crystal  case  method  remark  result
bare (110)-oriented molybdenum surface  surface Mo atom (bonded to 10 Mo, and to F of the adsorbate; 0.1 Å above the adsorbate-free surface's top heavy atom) beside reacted SiMe3F (split into C2H6FSi (on Mo) and CH3 (on Mo)), coverage 0.89 per nm²  r2SCAN ΔSCF on r2SCAN+rVV10 geometries  its lab check passed, but had no case like this; other products may be lower  core-level Mo 3d5/2 binding energy (from the Fermi level, calibrated to one measured line) 227.85 eV; core-level Mo 3d5/2 binding-energy shift (relative to the substrate's own line) -0.04 eV; initial-state part of the Mo 3d5/2 shift (relative to the substrate's own line) 0.08 eV; final-state (screening) part of the Mo 3d5/2 shift (relative to the substrate's own line) -0.12 eV
clean CoSi2(111) surface with Si–Co–Si trilayer termination  Mo atom (bonded to 6 F) of intact adsorbed MoF6, coverage 0.91 per nm²  RPBE ΔSCF on r2SCAN+rVV10 geometries  its lab check passed, but had no case like this; partly dissociated, with a bond stretched by over 18%; its calibration, in a metal, may not carry over; at best metastable, as a reacted form is lower; about the mean of a spin-split line; less sure for a transition metal in a compound  core-level Mo 3d5/2 binding energy (from the Fermi level, calibrated to one measured line) 229.28 eV
monoclinic HfO2(010) between Mo(110) electrodes with 5.6 more O per nm²  Mo atom (bonded to 1 H at 1.81 Å and 10 Mo at 2.61 to 3.28 Å; bonded to the added H; in the electrode's outer plane) at interstitial H (1.6 Å into the monoclinic HfO2(010) from the electrode's outer plane) in a stack  r2SCAN ΔSCF  atoms' shifts narrowly missed their lab check; one small model of the interface  core-level Mo 3d5/2 binding energy (from the Fermi level, calibrated to one measured line) 227.84 eV; core-level Mo 3d binding-energy shift (relative to the mean line inside the electrode without the defect) -0.29 eV
bare (111)-oriented platinum surface  Mo atom (in F5Mo; bonded to 5 F, and to Pt of the surface) of the adsorbed product of the step MoF6 → MoF5* + F*, coverage 0.94 per nm²  PBEsol ΔSCF on r2SCAN+rVV10 geometries  its lab check passed, but had no case like this; the program warned about the relaxation's electronic state; its calibration, in a metal, may not carry over; the product may have lower forms; less sure for a transition metal in a compound  core-level Mo 3d5/2 binding energy (from the Fermi level, calibrated to one measured line) 230.99 eV